DFT results

formula & symmetry & system & functional & remark & ΔE_sub [eV] \\
\hline
TiSnTe₄ & I4̄ & Al(Sn) center, on 1 of 5 sublattice sites & r²SCAN & - & -0.20 \\
Ba₂CdSe₃ & Pnma & Bi(Cd) center, on 1 of 8 sublattice sites & r2SCAN+rVV10 & doubtful & 2.52 \\
L21 MnFe₂Si & - & As(Fe) center, on 1 of 16 sublattice sites & optPBE-vdW & doubtful: it includes the strain energy of another functional's geometry & 2.80 \\
chalcopyrite CuInSe₂ & I4̄2d & Li(In) center, on 1 of 10 sublattice sites & r²SCAN & - & -0.22 \\
Pd₄AuCu₃ & P4/mmm & Ni(Cu) center (site 2 of 3), on 1 of 12 sublattice sites & vdW-DF-C09 & doubtful: it includes the strain energy of another functional's geometry & 0.36 \\
HfVS₂Te₂ & P2/m & Sb(Te) center, on 1 of 8 sublattice sites & r²SCAN & doubtful: it includes the strain energy of another functional's geometry & 1.24 \\
Sn₂TiO₄ & P4₂/mbc & Ir(Sn) center, on 1 of 8 sublattice sites & HSE06 & doubtful: it includes the strain energy of another functional's geometry & 4.18 \\
LaYCo₂ & C2 & Ir(Co) center (site 1 of 2), on 1 of 14 sublattice sites & LDA & doubtful: it includes the strain energy of another functional's geometry & -1.16 \\
Cu₂HgSnTe₄ & I4̄2m & In(Cu) center, on 1 of 8 sublattice sites & PBEsol & - & 0.43 \\
ordered Zr₀.₂₅Ti₀.₇₅V₂ & P3m1 & Ta(Ti) center (next to 1 Ti, 12 V and 3 Zr), on 1 of 9 sublattice sites & r²SCAN & - & -0.65 \\
SnTiO₃ & P1̄ & Bi(Sn) center, on 1 of 6 sublattice sites & N12 & - & 1.56 \\
3R beta-CuCNS & - & Mo(Cu) center, on 1 of 8 sublattice sites & r2SCAN+rVV10 & - & 3.35 \\
Y₄ZrSi₃ & P3̄1m & Hf(Zr) center, on 1 of 4 sublattice sites & SevenNet-0 (machine-learned potential) & - & 0.14 \\
SrYZn₂Ga₂ & C2/m & La(Sr) center, on 1 of 4 sublattice sites & r²SCAN & - & -0.27 \\
stannite Cu2ZnGeS4 & I-42m & Ga substituting for Cu, 1 in 10 & r2SCAN+D3(BJ)-ATM+SOC & doubtful: it includes the strain energy of another functional's geometry & 1.69 \\
KCdCO₃F & P6̄c2 & Ba(K) center, on 1 of 6 sublattice sites & HSE06 & doubtful: it includes the strain energy of another functional's geometry & -0.59 \\